DFT results

* tetragonal SnPd4BaP2 [P4/mmm], neutral P antisite on the Sn site (P_Sn), 32-atom supercell, elemental reference states: DFT-HSE06 (remark: doubtful: it includes the strain energy of another functional's geometry) formation energy 0.74 eV
* tetragonal Al4Zn3La2Mg [P-4m2], neutral Mg antisite on the La site (Mg_La), 30-atom supercell, elemental reference states: DFT-HSE06 (remark: doubtful: it includes the strain energy of another functional's geometry) formation energy 3.11 eV
* tetragonal Co2NiTe4 [I41/amd], neutral Ni antisite on the Co site (Ni_Co), 28-atom supercell, elemental reference states: TM (remark: doubtful: it includes the strain energy of another functional's geometry) formation energy -0.04 eV
* TiPd5Si [P4/mmm], neutral Pd-on-Ti antisite, 28-atom cell, from the pure elements: MACE-MPA-0 (machine-learned potential) formation energy 2.27 eV
* trigonal SiSn [P3m1], neutral Sn-site vacancy (V_Sn) (site 3 of 4), 32-atom simulation cell, Sn-rich chemical potentials: N12 (remark: doubtful: it includes the strain energy of another functional's geometry) formation energy 2.25 eV
* MnAsSe4, neutral Mn vacancy in a sheet, 36-atom cell, from the pure elements: PET-OMat-S (machine-learned potential) formation energy 3.91 eV
* monoclinic Pd4La3Ca3 [C2], neutral La antisite on the Pd site (La_Pd) (site 3 of 3), 30-atom supercell, elemental reference states: optB88-vdW (remark: doubtful: it includes the strain energy of another functional's geometry) formation energy 3.30 eV
* orthorhombic BiPd7As2 [Fmmm], neutral Pd-site vacancy (V_Pd) (12-fold site), 30-atom supercell, elemental reference states: r2SCAN+SOC (remark: doubtful: it includes the strain energy of another functional's geometry) formation energy 0.72 eV
* trigonal Al3N2As [P3m1], neutral N-site vacancy (V_N) (site 3 of 4), 36-atom supercell, elemental reference states: DFT-PBEsol formation energy 4.82 eV
* orthorhombic Ga2BaB2O7 [Cmcm], neutral Ga-site vacancy (V_Ga), 24-atom supercell, elemental reference states: SCAN+rVV10 (remark: doubtful: it includes the strain energy of another functional's geometry) formation energy 10.02 eV
* monoclinic Pt4MoHfSi6 [Pm], neutral Pt-site vacancy (V_Pt) (site 1 of 4), 24-atom supercell, elemental reference states: OFR2 (remark: doubtful: it includes the strain energy of another functional's geometry) formation energy 2.91 eV
* tetragonal GaPd6Zr [P4/mmm], neutral Pd antisite on the Ga site (Pd_Ga), 32-atom supercell, elemental reference states: DFT-r2SCAN formation energy 2.13 eV
* hexagonal Fe6BGe2 [P-62m], neutral Fe-site vacancy (V_Fe) (13-fold site), 27-atom supercell, elemental reference states: DFT-PBEsol formation energy 0.95 eV
* monoclinic Zn8IrMg3 [Cm], neutral Zn-site vacancy (V_Zn) (site 3 of 4), 36-atom supercell, elemental reference states: PET-MAD-S 1.6 (machine-learned potential) (remark: doubtful: a label or description may not fit the structure that was computed) formation energy 0.19 eV
* YScTa2O8 [P2], neutral Ta vacancy (site 1 of 2), 24-atom cell, from the pure elements: DFT-r2SCAN formation energy 18.36 eV
* orthorhombic PtCoWTi [Pmmm], neutral Ti-site vacancy (V_Ti), 32-atom supercell, elemental reference states: DFT-HSE06 (remark: doubtful: it includes the strain energy of another functional's geometry) formation energy 3.81 eV
* orthorhombic TiSi [Cmmm], neutral Ti-site vacancy (V_Ti), 32-atom simulation cell, Ti-rich chemical potentials: DFT-r2SCAN formation energy 1.51 eV
* tetragonal IrNbTa2 [P42/mmc], neutral Nb antisite on the Ir site (Nb_Ir), 32-atom supercell, elemental reference states: OFR2 (remark: doubtful: it includes the strain energy of another functional's geometry) formation energy 1.98 eV
* trigonal SnV2O6 [P-31m], neutral Li interstitial (Li_i), 27-atom supercell, elemental reference states: vdW-DF2 formation energy -1.52 eV
* orthorhombic MoTi4Si3 [Cmmm], neutral H interstitial (H_i), 32-atom supercell, elemental reference states: DFT-HSE06 (remark: doubtful: it includes the strain energy of another functional's geometry) formation energy -0.47 eV
* hexagonal Al3RhNb2 [P63/mmc], neutral Rh antisite on the Al site (Rh_Al), 36-atom supercell, elemental reference states: WC (remark: doubtful: it includes the strain energy of another functional's geometry) formation energy 0.38 eV
* hexagonal SnGaCa [P63/mmc], neutral Ca-site vacancy (V_Ca) (next to 6 Sn), 36-atom supercell, elemental reference states: OFR2 (remark: doubtful: it includes the strain energy of another functional's geometry) formation energy 2.28 eV
* Nb2MoAlC2 [P3m1], neutral Al vacancy (next to 6 Al, 3 Mo and 3 Nb), 48-atom cell, from the pure elements: DFT-PBEsol (remark: doubtful) formation energy 2.30 eV
* cubic perovskite CuKF3, neutral F-site vacancy (V_F), 40-atom supercell, elemental reference states: DFT-PBEsol formation energy 2.97 eV
* triclinic Ga7N2P2As3 [P1], neutral P antisite on the N site (P_N) (site 1 of 2), 28-atom supercell, elemental reference states: r2SCAN+SOC (remark: doubtful: it includes the strain energy of another functional's geometry) formation energy -0.79 eV
* Zr6CN2 [P-31m], neutral C interstitial, 27-atom cell, from the pure elements: DFT-HSE06 (remark: doubtful: it includes the strain energy of another functional's geometry) formation energy -2.24 eV
* trigonal Sn3Ge7Si2 [P3m1], neutral Ge-site vacancy (V_Ge) (site 2 of 7), 36-atom supercell, elemental reference states: DFT-r2SCAN formation energy 2.45 eV
* Ag5F3Br2 [C2/m], neutral Ag vacancy (4-fold site), 30-atom cell, from the pure elements: MACE-MPA-0+D3(BJ) (machine-learned potential) formation energy 0.25 eV
* InGaAlP3 [Pm], neutral In-on-Al antisite (site 2 of 2), 24-atom cell, from the pure elements: DFT-PBEsol formation energy 0.76 eV
* cubic RhVSb [F-43m], neutral Rh-site vacancy (v_Rh), 24-atom supercell, elemental reference states: DFT-r2SCAN formation energy 1.05 eV
* tetragonal In3TiSc12 [P4/mmm], neutral O interstitial (O_i), 32-atom supercell, elemental reference states: r2SCAN+rVV10 formation energy -6.81 eV
* tetragonal SnTaTi2 [P42/mmc], neutral Ti antisite on the Ta site (Ti_Ta), 32-atom supercell, elemental reference states: DFT-PBEsol formation energy -0.53 eV